Crystal & System & Theory & Remark & Electronic energy of the doublet relative to the quartet [eV] \\
\hline
gaseous MnCp(CO)(SMe2)⁻ & quartet, in loosely held pieces, anion of: carbonyl(cyclopentadienyl)(dimethyl sulfide)manganese & PBE0-D3(BJ)//ωB97X-D3(BJ) & a ground state's spin is unsure & 0.36 \\
gaseous NiCl2(tmeda)⁺ & quartet, cation of: dichloro(tetramethylethylenediamine)nickel & r2SCAN-D4//ωB97X-D3(BJ) & a ground state's spin is unsure & 0.16 \\